DFT results

threefold-coordinated Si atom with one dangling bond and three O neighbours, near the interface between SiO2 and Si0.75Ge0.25(110) strained to the Si lattice, 4.3 Å into the amorphous SiO2 from interface 2, total charge 0, reaction: Si• + H2S → Si-SH + H by hybrid DFT (HSE06) (remark: one path at one site in one model; the bonds that change differ from those named; only one step of a longer route, starting from an intermediate; not checked against measurements) => TS energy referenced to the separated reactants, neutral dangling bond and gas-phase H2S 0.96 eV, FS energy referenced to the separated reactants, neutral dangling bond and gas-phase H2S 0.53 eV